We ran DFT (LDA) on MgVFe4 (F-43m) (on the lattice of MgTiFe4) (remark: doubtful) and found that its DOS within ~0.2 eV of E_F is 0.875 states/eV per atom, its spin polarization near the Fermi level is -9.81 % and its maximum spin magnetic moment on a single atom is 1.850 μB. When φ-In₂Ag is calculated with WC, the DOS within ~0.2 eV of E_F is 0.395 states/eV per atom. We ran rev-vdW-DF2 on trigonal Co₃Fe₂Ge (P3̄m1, No. 164) and found that its DOS within ~0.2 eV of E_F is 0.977 states/eV per atom, its spin polarization near the Fermi level is -63.40 % and its maximum spin magnetic moment on a single atom is 2.761 μB. We ran DFT-HSE06 on hexagonal GaRhTi (P6₃/mmc, No. 194) and found that its DOS within ~0.2 eV of E_F is 0.449 states/eV per atom.